[r2SCAN ΔSCF on r2SCAN+rVV10 geometries] hydroxyl-terminated bixbyite In2O3(111) with 3.4 bridging OH groups per square nanometer, surface In atom (bonded to 5 O; 1.5 Å below the adsorbate-free surface's top heavy atom) beside reacted Hf(NEtMe)4 (turned into C12H33HfN4 (with H from the slab, on O)), 0.56 nm⁻² coverage (remark: its lab check passed, but had no case like this; other products may be lower): In 3d5/2 CLS in the initial-state approximation, relative to the substrate peak = 0.49 eV